| crystal | space group | system | theory | remark | result |
|---|---|---|---|---|---|
| rubidium niobium nitride RbNbN2 | R-3m, no. 166 | - | PBE | doubtful | direction-averaged optical dielectric constant 10.27; static refractive index n(0) averaged over directions 3.205 |
| Li-Ca-Zn compound LiCaZn2 | F-43m, no. 216 | - | MACE-MPA-0 (machine-learned potential) | - | formation energy from the elements -0.2 eV per atom |
| Mn2PF | R-3m | - | PBE | - | volume per atom 15 Å3/atom |
| GeSiO4 | Cmmm | - | PET-MAD-S 1.6 (machine-learned potential) | - | volume per atom 9 Å3/atom |
| In2BN3 | P63mc | - | LDA | - | m_e* 0.11 mₑ |
| Mn-Fe-Sn compound Mn5FeSn2 | Amm2, no. 38 | - | PBE | doubtful: it includes the strain energy of another functional's geometry | formation energy from the elements 0.2 eV per atom |
| tin silicide Sn3Si5 | Cm, no. 8 | [100] axis strained by -3.6%, remaining dimensions unchanged | LDA | - | mean nearest-neighbour distance 2.421 Å; shortest center-to-vertex distance in the Sn coordination polyhedron 2.492 Å; longest Sn–X distance (X = first-shell neighbor) 2.699 Å |
| AgAuBr2 | P3m1 | - | PET-MAD-S 1.6+D3(BJ) (machine-learned potential) | - | volume per atom 27 Å3/atom |
| manganese hafnium silicide MnHfSi | P63/mmc, no. 194 | at the lattice parameters of BeHfSi | PBE | - | magnetization M 0.0 μB per atom |
| Cs2BaPbCl6 | P4/mmm | - | GLLB-SC | - | hole effective mass (harmonic mean over directions) 0.441 mₑ |
| cobalt nickel germanide CoNiGe2 | Pmc21, no. 26 | -0.5% [010] uniaxial strain | MACE-MPA-0 (machine-learned potential) | - | E_strain 0.093 meV per atom; stress along the uniaxial loading direction (positive for tension) -0.449 GPa |
| CaH2O2 | - | 2D form | r2SCAN | - | IP 5.2 eV |
| tetragonal LLTO (Ti2LiLaO6) | - | - | PBE | - | volume per atom 12 Å3/atom |
| Cd2TeSe | P-4m2, no. 115 | -2.4% equibiaxial strain in (110) | mBJ | - | calculated minimum direct band gap 1.583 eV |
| MoReS4 | - | sheet, +1.6% biaxial strain in its plane | r2SCAN | - | density of states within about 0.2 eV of the Fermi energy 0.477 states/eV per atom; E_strain 2.205 meV per atom; average in-plane stress (tensile positive) 0.860 N/m |
| 6H-SiC | - | +1.6% equibiaxial strain in (0001) | Vashishta (force field) | - | E_strain 6.880 meV per atom; avg. in-plane stress (+ = tension) 6.593 GPa |
| Pt-Cu-Al compound Pt2CuAl | P4/mmm, no. 123 | - | EAM (force field) | doubtful: it relaxed to a cell whose proportions differ from the given one's by over 8%; without LO-TO splitting | highest Γ-point phonon frequency 300 cm-1 |
| tantalum molybdenum rhenium sulfide TaMo2ReS8 | Pmm2, no. 25 | - | PET-OMAD-S+D3(BJ) (machine-learned potential) | - | volume per atom 17 Å3/atom |
| Al4Te2SeS | P3m1 | - | PBE+D3(BJ) | - | formation energy from the elements -0.5 eV per atom |
| SiSn | P63/mmc, no. 194 | - | PBE | - | density of states within about 0.2 eV of the Fermi energy 0.549 states/eV per atom; avg. Fermi velocity v_F 9.763 10⁵ m/s; total-energy difference E − E_R3m 227.2 meV per atom |
| GaAgSSe | C2, no. 5 | chemically ordered, C2 | PBE | - | mass density 4.986 g/cm^3; mean nearest-neighbour distance 2.431 Å; a 8.371 Å; lattice constant b 10.97 Å; c lattice constant 8.373 Å; cell angle beta (conventional cell) 90.03 degrees |
| Cr3Pd5Pb2 | R-3m | - | PBE | - | maximum spin magnetic moment on a single atom 3.610 Bohr magnetons |
| titanium tungsten carbide Ti4WC5 | R-3m, no. 166 | +0.8% equibiaxial strain in (0001) | PBE | - | lattice strain perpendicular to the (0001) planes -0.470 % |
| SnSSe | - | 2D form, biaxially strained in plane by -1.2% | r2SCAN | - | E_strain 3.687 meV per atom; average in-plane stress (tensile positive) -1.168 N/m |